Computed values

Crystal; System; Theory; Remark; Fermi level, counted upwards from the conduction band minimum, at which the ion takes two electrons and parts into a neutral O vacancy and a distant ion (charge +1) [eV]
fluorine substituting for oxygen in amorphous indium zinc oxide with In:Zn = 5:1; threefold O site in the pristine host, with Zn at 1.93 Å and In at 2.10 and 2.14 Å; DFT (r2SCAN); "a learned potential made the glass; not checked against measurements; one site in one model"; 1.66
chlorine substituting for oxygen in amorphous indium zinc oxide with In:Zn = 1:2; averaged over sites; hybrid DFT (HSE06); "a learned potential made the glass; not checked against measurements; the sites that gave a value needn't be typical; some of the neutral vacancies are shallow in r2SCAN, and may ionise in a larger cell"; 0.54
Cl on O's site in amorphous InGaZnO4 of low density (4.75 g/cm³); at an O site originally bonded to Zn at 2.06 Å, In at 2.07 Å, In at 2.09 Å; hybrid DFT (HSE06); "a learned potential made the glass; not checked against measurements; one site in one model; includes a lasting rearrangement of the glass"; -0.65
substitutional fluorine impurity (F_O) in amorphous In-Ga-Zn-O of composition In:Ga:Zn = 1:1:4; on a fourfold-coordinated O site with Zn (1.91, 1.95, 1.96 Å) and In (2.18 Å) neighbors in the pristine host; HSE06 (relaxed in HSE06); "a learned potential made the glass; not checked against measurements; one site in one model"; 0.65
chlorine substituting for oxygen in amorphous gallium zinc oxide with Ga:Zn = 2:1; averaged over sites; HSE06 (relaxed in HSE06); "a learned potential made the glass; not checked against measurements"; 0.02
fluorine substituting for oxygen in amorphous indium gallium oxide with In:Ga = 2:1; site: O, original coordination: 4 In (2.08, 2.14, 2.15, 2.40 Å); DFT (r2SCAN); "a learned potential made the glass; not checked against measurements; one site in one model"; 1.17
substitutional fluorine impurity (F_O) in amorphous In-Ga-Zn-O of composition In:Ga:Zn = 3:2:1; on the oxygen site formerly bound to gallium at 1.88 Å, zinc at 1.98 Å and indium at 2.36 and 2.58 Å; hybrid DFT (HSE06); "a learned potential made the glass; not checked against measurements; one site in one model"; 0.89
substitutional fluorine impurity (F_O) in amorphous In-Ga-Zn-O of composition In:Ga:Zn = 2:1:1; threefold O site in the pristine host, with Ga at 1.87 Å and In at 2.10 and 2.25 Å; HISS; "a learned potential made the glass; not checked against measurements; one site in one model"; 0.57